Calculated properties

| Compound | Theory | Remark | Result |
|---|---|---|---|
| K3OI (110) (Pm-3m) grown on YF3 (010) (Pnma) | r2SCAN+rVV10 | - | separation work 0.19 J m-2; minimum atom–atom distance between film and substrate 2.61 angstrom; interface dipole -0.50 eV |
| SiGe (110) contacted by LaPd3 | r2SCAN | - | interfacial energy -0.22 J m-2 |
| a-HfSiO4 covered by Al3In | r2SCAN with HSE06 band edges | a learned potential made the glass; doubtful | p-type barrier height 4.861 eV |
| NbBO4 (110) (I4_1/amd) on a MgPdF6 (11-20) (R-3) substrate | r2SCAN+rVV10 with HSE06 band edges | - | valence band offset of NbBO4 with respect to MgPdF6 1.54 eV; conduction band offset of NbBO4 with respect to MgPdF6 1.61 eV |
| BaTiO3 (110) (P4mm) on a NbBO4 (100) (I4_1/amd) substrate | r2SCAN+rVV10 with HSE06 band edges | - | valence band offset of BaTiO3 with respect to NbBO4 -0.36 eV; conduction band offset of BaTiO3 with respect to NbBO4 -1.38 eV |
| VIr3 (110) (Pm-3m) grown on Zr2Se (100) (Pnnm) | r2SCAN+rVV10 | - | separation work 3.82 J m-2; minimum atom–atom distance between film and substrate 2.42 angstrom; interfacial contact potential 0.94 eV |
| a-Ti0.9Nb0.1O1.25N0.53 on a GaN substrate | r2SCAN with hybrid band edges | a learned potential made the glass; this method failed a lab check: barrier for electrons | electron tunneling barrier 0.13 eV |
| MoSe2 (0001) (P6_3/mmc) grown on Ba3P2O8 (0001) (R-3m) | r2SCAN+rVV10 | - | separation work 0.33 J m-2; minimum atom–atom distance between film and substrate 3.61 angstrom; interface dipole 0.36 eV |
| W2C (101) (Pbcn) on a HfS2 (0001) (P-3m1) substrate | r2SCAN+rVV10 with HSE06 band edges | this method failed a lab check: a barrier's change between two metals on one substrate | n-type barrier height 0.37 eV; p-type barrier height 1.48 eV |
| Rh(111) on In2O3(01−12) (corundum structure) | r2SCAN+rVV10 | this method failed a lab check: a work of adhesion's change between two substrates | ideal work of separation (W_sep) 2.02 J m-2; work of adhesion Wad (at most 2γ_metal) 2.02 J m-2; equilibrium contact angle 104 degrees |
| K(110) on Al-ended Nb2AlC(0001) (211 MAX structure) | r2SCAN+rVV10 | - | ideal work of separation (W_sep) 0.80 J m-2; work of adhesion Wad (at most 2γ_metal) 0.26 J m-2; equilibrium contact angle 0 degrees; vertical distance across the interface 3.05 angstrom |
| ScSi (010) (Cmcm) grown on ZrSi2 (021) (Cmcm) | r2SCAN+rVV10 | - | separation work 1.95 J m-2; minimum atom–atom distance between film and substrate 2.37 angstrom; interfacial contact potential -2.15 eV |